Calculated properties

Pd8AgZn2 (100) [C2/m], 19.6 Å film
functional: LDA
remark: doubtful: it includes the strain energy of another functional's geometry
surface energy γ: 2.2 J/m2

SrIr2In2 [I4/mmm], (100) surface, 6.7 Å film
functional: r2SCAN
surface energy γ: 1.1 J/m2

NaO (010) [Immm], 19.4 Å film
functional: PBEsol
surface energy γ: 0.5 J/m2

L12 TiCo3 (311), 5.3 Å film
functional: PET-OMat-S (machine-learned potential)
surface energy γ: 2.6 J/m2